Calculations on the (0001) facet of NbW4 [R-3m] (slab thickness = 4.6 Å) with DFT-PBE yield a mean nearest-neighbour distance of 2.506 Å, a vertical distance between the film's topmost and bottommost nuclei of 3.173 Å and a shortest interatomic contact of 2.445 Å.

Calculations on the (001) facet of yttrium niobate (YNbO4) [P2/c] (slab thickness = 7.9 Å) with DFT-PBEsol yield a mean nearest-neighbour distance of 1.934 Å, a vertical distance between the film's topmost and bottommost nuclei of 7.207 Å and a shortest interatomic contact of 1.831 Å.

Calculations on the (101) facet of BaIr2P2 [I4/mmm] (slab thickness = 7.5 Å) with DFT-PBEsol yield a mean nearest-neighbour distance of 2.470 Å, a vertical distance between the film's topmost and bottommost nuclei of 6.447 Å and a shortest interatomic contact of 2.237 Å.

With DFT-PBE, we obtain for the (100) facet of In2SeS [Pmn21] (slab thickness = 8.2 Å) a mean nearest-neighbour distance of 2.535 Å, a vertical distance between the film's topmost and bottommost nuclei of 6.839 Å and a shortest interatomic contact of 2.412 Å.

Calculations on the (11-20) facet of Hf2Ti2C3N [R-3m] (slab thickness = 7.9 Å) with DFT-PBEsol yield a mean nearest-neighbour distance of 2.118 Å, a vertical distance between the film's topmost and bottommost nuclei of 6.474 Å and a shortest interatomic contact of 1.994 Å.

Calculations on the (100) surface of Pb4Se3Te [C2/m] (21.4 Å film) with DFT-PBEsol yield a mean nearest-neighbour distance of 2.946 Å, a vertical distance between the film's topmost and bottommost nuclei of 21.16 Å and a shortest interatomic contact of 2.732 Å.

With DFT-PBEsol, we obtain for the (010) surface of InGaAlN3 [Cm] (8.1 Å film) a mean nearest-neighbour distance of 1.904 Å, a vertical distance between the film's topmost and bottommost nuclei of 6.691 Å and a shortest interatomic contact of 1.794 Å.

With DFT-PBE, we obtain for the (10-10) facet of MgNiO2 [R-3m] (slab thickness = 3.5 Å) a mean nearest-neighbour distance of 1.991 Å, a vertical distance between the film's topmost and bottommost nuclei of 2.166 Å and a shortest interatomic contact of 1.964 Å.